Task: estimate the TASK result for ScBN2 (P3m1) (at 5 GPa).
Answer: calculated energy gap 2.8 eV

Task: estimate the PBE0@PBE result for LiAg₃H₄F₈ (R3̄m).
Answer: calculated energy gap 4.7 eV

Q: What does PBE give for Co₃Au₃Sn₂ (Pmm2)?
A: The calculated energy gap is 0.0 eV.

Q: What does rSCAN give for HfLu (P6̄m2)?
A: The calculated energy gap is 0.0 eV.

Q: What does r²SCAN give for Y₂GeSiO₇ (Cm) (-1% biaxial strain in the (010) plane)?
A: The calculated energy gap is 5.0 eV.

In the lab, ZnS0.5Te0.5 (alloy) shows a band gap of 2.36 eV.
Task: estimate the r²SCAN+D3(BJ) result for Zn2STe (P3m1).
Answer: calculated energy gap 0.8 eV

Task: estimate the PBE result for a sheet of SrBi2O4 (+0.75% biaxial strain in its plane).
Answer: calculated energy gap 2.8 eV

Task: estimate the PBE result for Ca₂Sc₂CAs₂ (P6̄m2) (+3.6% uniaxial strain along [0001], other dimensions held).
Answer: calculated energy gap 0.0 eV

Task: estimate the GFN1-xTB (tight binding) result for a sheet of MoSSe.
Answer: calculated energy gap 1.2 eV

Q: What does HSE06@PBE give for SnGeSe2 (Pmc21) (+0.5% biaxial strain in the (001) plane)?
A: The calculated energy gap is 1.1 eV.

Task: estimate the HSE06 result for Sr₂SnTiO₆ (Pmm2).
Answer: calculated energy gap 4.0 eV

In the lab, Pd (Fm-3m) at ambient pressure shows a band gap of 0 eV (a metal, no gap).
Q: What does LDA give for face-centered cubic palladium (at 10 GPa)?
A: The calculated energy gap is 0.0 eV.

Q: What does r²SCAN give for Cs₂AgYBr₆ (P4/mmm) (P4/mmm order with 67% unlike pairs)?
A: The calculated energy gap is 2.8 eV.

In experiments on K2Hg3Sn2S8 (C2), the band gap is 2.5 eV (β, monoclinic).
Q: What does PBE0@PBE give for beta-K₂Hg₃Sn₂S₈?
A: The calculated energy gap is 2.9 eV.

Task: estimate the PBEsol result for MnCoPdNi (Pmmm) (+0.5% biaxial strain in the (001) plane).
Answer: calculated energy gap 0.0 eV

Task: estimate the HSE06@PBE result for ordered W₀.₂₅Mo₀.₇₅O₃ (Pm).
Answer: calculated energy gap 2.9 eV